First-principles data

Q: What does r2SCAN+rVV10 give for AsBiCa2 in P4/mmm?
A: The density of states at the Fermi level is 0.40 per eV per atom.

Q: What does r2SCAN+rVV10 give for Cl6K2PbTl in P2_1/c?
A: The density of states at the Fermi level is 0.18 per eV per atom.

Task: estimate the r²SCAN result for Pd2ThY in Amm2.
Answer: density of states at the Fermi level 0.88 per eV per atom

Task: estimate the r2SCAN+rVV10 result for Ca2GaPd in R3m.
Answer: density of states at the Fermi level 0.69 per eV per atom